Calculated properties

formula; case; functional; remark; result
Cr3Si-type Mo₃Pt; at the r2SCAN equilibrium geometry; HSE06 + Boltzmann transport with a constant mean free path; "the same calculation in r2SCAN missed its lab check; the lattice has imaginary phonons at 295 K in one or more functionals"; ordinary weak-field Hall coefficient at 295 K (negative if electron-like) -0.169 ×10⁻¹⁰ m³/C
amorphous phase of InGaZnO₄ (3 K/ps quench); "In atom (neighbours O at 2.08, 2.11, 2.17, 2.18, 2.33 and 2.51 Å; nearest metal Ga at 3.18 Å; 3.87 Å from the defect) at interstitial H (charge 0; as H on metal; nearest metals Zn at 1.7 Å, Zn at 1.8 Å, Ga at 2.9 Å, Zn at 3.4 Å and Zn at 3.5 Å)"; DFT (r2SCAN); "a learned potential made the glass; this method's Ga and In couplings were 30 to 70% too small in two measured radicals; the isotropic part lacks core polarization; this form is never the stable one in HSE06"; "isotropic ¹¹⁵In hyperfine coupling -92.2 MHz; principal ¹¹⁵In hyperfine value (smallest in size) -90.8 MHz; principal ¹¹⁵In hyperfine value (middle in size) -92.4 MHz; principal ¹¹⁵In hyperfine value (largest in size) -93.4 MHz"
amorphous Al2O3 with 7.2 OH per nm²; "Mo(CO)6 adsorbed on a full inhibitor layer of butyltrihydroxysilane (bound by Si(nBu)(OH)3 + OH* → SiC4H11O3* + H2O; 3.6 per nm²), less one molecule per cell,, 1.11 nm² cell"; transition-state theory on optB88-vdW//r²SCAN+rVV10; "not checked against measurements; one patch of a glass that a learned potential made; the reference layer relaxed to a lower form; the slab has a lower form; with estimated vibrations"; "Arrhenius activation energy of molecular desorption (250 °C) 0.82 eV; log10 of the rate constant of molecular desorption in s⁻¹ (150 °C) 6.7; log10 of the rate constant of molecular desorption in s⁻¹ (250 °C) 8.5; log10 of the rate constant of molecular desorption in s⁻¹ (350 °C) 9.8"
gas-phase dissociation CuCl(SMe2)⁺ → CuCl⁺ + Me2S; -; ωB97M-V//ωB97X-D3(BJ); "not checked against measurements; the double hybrid and the other functionals disagree"; dissociation energy at 0 K 2.93 eV